DFT results

Crystal & Symmetry & Case & Method & Calculated largest eigenvalue gap in the neighborhood of the Fermi level [eV] & Calculated occupied-unoccupied gap [eV] \\
\hline
ScInZnSe$_{3}$ & No. 63 & neutral In-site vacancy (V$_{In}$), 36-atom host supercell & WC & 1.212 & 0.000 \\